{"compound": "rutile O2Sn", "space_group": "P42/mnm", "system": "Y_{Sn}, charge 0, spin 1/2, about Cs symmetry, nucleus: Sn with 6 O at 1.99 to 2.15 Å, 2.15 Å from the atom with the most spin", "method": "DD-PBE0 on HSE06 geometries", "remark": "the isotropic part lacks core polarization", "Fermi contact term of the ¹¹⁹Sn hyperfine interaction [MHz]": 105, "anisotropic ¹¹⁹Sn hyperfine coupling constant b (A∥ = a + 2b) [MHz]": 5.27}